Crystal; Space group; Functional; Net moment [μB/atom]
CsIn4As3Se2; C2/c; r2SCAN+rVV10; 0.0
ScZr3C3Sb; P63mc; r2SCAN; 0.0
Ni2Cu2Zn3; I4/mmm; r2SCAN; 0.0
Ti2BN; P21/m; r2SCAN; 0.0
TiSi; Cmcm; r2SCAN; 0.0
Sr4Cd2As2Se3; P-3m1; r2SCAN+rVV10; 0.0
MgSb6; C2/m; r2SCAN+rVV10; 0.0
Ge2TeI2; R-3m; rev-vdW-DF2; 0.0